r2SCAN predicts that ordered Ti2In0.5Ga0.5N (space group No. 187) has a single-crystal elastic constant C11 of 307 GPa, a single-crystal elastic constant C12 of 77.5 GPa, a single-crystal elastic constant C13 of 102 GPa, a single-crystal elastic constant C33 of 284 GPa and a single-crystal elastic constant C44 of 116 GPa.